Simulation summary

We ran PET-OMAD-S (machine-learned potential) on half-Heusler PdSnTi and found that its incompressibility is 130 GPa.
We ran r2SCAN meta-GGA on VW2N3 [P-62c] and found that its incompressibility is 389 GPa.